tetragonal CrB: calculated and measured properties

### Lattice constant a
| source | value | notes |
|---|---|---|
| r²SCAN | 2.903 Å | calculated |
| GGA-PBE | 2.917 Å | calculated |
| GGA-PBEsol | 2.893 Å | calculated |
| measured | 2.94 Å | MoB type (low-temperature modification) |

### Lattice constant c
| source | value | notes |
|---|---|---|
| GGA-PBEsol | 15.54 Å | calculated |
| GGA-PBE | 15.66 Å | calculated |
| r²SCAN | 15.6 Å | calculated |
| measured | 15.72 Å | MoB type (low-temperature modification) |

### Density
| source | value | notes |
|---|---|---|
| GGA-PBEsol | 6.417 g/cm³ | calculated |
| GGA-PBE | 6.25 g/cm³ | calculated |
| r²SCAN | 6.33 g/cm³ | calculated |
| measured | 6200 kg/m³, or 6.2 g/cm³ | tetragonal |
| measured | 6.14 g/cm³ | tetragonal |